Within PBEsol+SOC, rhombohedral Sr2CoGe (R3m) (under uniaxial strain of +1% in the [0001] direction) is found to have a density of states within about 0.2 eV of the Fermi level of 1.023 states/eV per atom, an energy relative to the unstrained cell of 0.321 meV/atom and a uniaxial stress, positive in tension of 0.362 GPa.

ZnGaF5 (Immm) (+3% uniaxial strain along [100]) was studied in HSE06, where its lattice constant a equals 3.823 Å, its lattice constant b equals 6.269 Å, its lattice constant c equals 7.555 Å, its density equals 4.220 g/cm³, its mean distance to the nearest neighbour equals 1.886 Å and its shortest distance from F to its first shell of neighbours equals 1.879 Å.